Computed values

Calculations on the reaction [C2H3O2]* + TiCl4 → Cl* + [C2H3O2]TiCl3* at a full inhibitor layer of acetic acid (bound by AcOH + OH* → C2H3O2* + H2O; 4.1 per nm²), less one molecule per cell, on a-TiO₂ slab with 4.1 surface OH per nm² (1.46 nm² cell, gas at 10 Pa) with transition-state theory on rev-vdW-DF2//r2SCAN+rVV10 (remark: not checked against measurements; one patch of a glass that a learned potential made; with estimated vibrations) yield a log10 of the rate constant of the reaction from the adsorbed state in s⁻¹ (250 °C) of 2.2.